Simulation summary

HSE06-D3(BJ)//r²SCAN+rVV10 predicts that the reaction Sb2(g) → Sb2* (adsorption of a growth species) on clean Si(001)-2x1, As top layer (2.36 nm² surface cell) (remark: not checked against measurements; includes a rearrangement of the surface) has an adsorption energy E_ads (negative if bound) of -3.07 eV.
r²SCAN+rVV10 gives the reaction GaCH3(g) → GaCH3* (adsorption of a growth species) on clean GaN (11-20) (1.14 nm² surface cell) (remark: not checked against measurements) an adsorption energy E_ads (negative if bound) of -2.41 eV.
RPBE-D3//r²SCAN+rVV10 gives AlMe3 adsorbed on bare InAs(110) (non-dissociative adsorption, θ = 0.64 nm⁻²) (remark: the same calculation in r2SCAN+rVV10 missed its lab check) an adsorption energy with respect to half a free trimethylaluminium dimer of -0.56 eV.
rev-vdW-DF2//r²SCAN+rVV10 gives AlCl3 adsorbed on chlorinated rutile TiO2(110), with 2.6 terminal Cl and 2.6 bridging Cl per nm² (coverage 0.87 per nm², intact) (remark: not checked against measurements; depends on the slab's thickness) an E(adsorbate/surface) − E(surface) − ½E(Al2Cl6) of -0.89 eV.
r²SCAN+rVV10 predicts that AlCl3 adsorbate on TiN(111) with a mixed O/O-H termination (2:1) that completely fills the next-layer N sites (non-dissociative adsorption, θ = 1.08 nm⁻²) (remark: not checked against measurements; an idealized termination) has an E(adsorbate/surface) − E(surface) − ½E(Al2Cl6) of -1.82 eV.
RPBE on rescaled rev-vdW-DF2 geometries predicts that an adsorbed H atom on the Rh(111) surface (H coverage 1.8 atoms/nm², lowest-energy site) (remark: the same calculation in rev-vdW-DF2 missed its lab check on pure metals) has a ΔE_H = E(H*) − E(*) − ½ E(H2, gas) of -0.38 eV.
BEEF-vdW on rescaled rev-vdW-DF2 geometries predicts that atomic O on the Pt(111) surface (2.1 O atoms/nm², most stable site) (remark: the same calculation in rev-vdW-DF2 missed its lab check on pure metals) has an O adsorption energy E_ads referenced to gas-phase H2O minus H2 (negative values are exothermic) of 1.26 eV.
r²SCAN+rVV10 predicts that AlCl3 on the Ge(100)-(2×1):H surface, one H on every dimer atom (non-dissociative adsorption, θ = 0.78 nm⁻²) (remark: not checked against measurements) has an E(adsorbate/surface) − E(surface) − ½E(Al2Cl6) of -0.15 eV.
HSE06-D3(BJ) on r²SCAN+rVV10 geometries predicts that one He atom on free-standing graphene with a six-atom hole (one ring) (remark: r2SCAN+rVV10 missed its lab check on the few such cases measured) has an E_ads (physisorption, negative = bound) of -0.020 eV.
HSE06-D3//r²SCAN+rVV10 predicts that adsorbed AlCl3 on unpassivated Si(100) with a p(2×2) buckled-dimer reconstruction (non-dissociative adsorption, θ = 0.85 nm⁻²) (remark: the same calculation in r2SCAN+rVV10 missed its lab check) has an E(adsorbate/surface) − E(surface) − ½E(Al2Cl6) of -1.67 eV.
r²SCAN+rVV10 predicts that AlMe2Cl adsorbed on AlN(10-10), with one NH2 on each top Al and one H on each top N (coverage 1.08 per nm², intact) (remark: not checked against measurements) has an adsorption energy with respect to 1/2 (AlMe2Cl)2(g) of -1.11 eV.
r²SCAN+rVV10 on rescaled rev-vdW-DF2 geometries gives an adsorbed Si atom on the Pd(100) surface (Si coverage 1.6 atoms/nm², lowest-energy site) (remark: the same calculation in rev-vdW-DF2 missed its lab check on pure metals) an adsorption energy (Si taken from solid Si, negative if exothermic) of -2.43 eV.
rev-vdW-DF2 on r²SCAN+rVV10 geometries gives one H2 molecule on free-standing graphene with a 21.8° tilt boundary of pentagons and heptagons (remark: r2SCAN+rVV10 missed its lab check on the few such cases measured) an E_ads (physisorption, negative = bound) of -0.057 eV.
r²SCAN+rVV10 on rescaled rev-vdW-DF2 geometries predicts that an adsorbed O atom on the Al(111) surface (O coverage 2.0 atoms/nm², lowest-energy site) (remark: the same calculation in rev-vdW-DF2 missed its lab check on pure metals) has an O adsorption energy E_ads referenced to gas-phase H2O minus H2 (negative values are exothermic) of -2.18 eV.
rev-vdW-DF2 predicts that C/RhAl(110) (Al–Rh-terminated surface) (C coverage 1.3 atoms/nm², lowest-energy site) (remark: this method missed its lab check on pure metals) has a ΔE_ads(C) vs. CH4(g) − 2 H2(g) (< 0 exothermic) of 3.01 eV.
ωB97M-V//r²SCAN+rVV10 predicts that the reaction As2(g) → As2* (adsorption of a growth species) on clean AlAs(110) (1.36 nm² cell) (remark: not checked against measurements) has an adsorption energy E_ads (negative if bound) of -1.11 eV.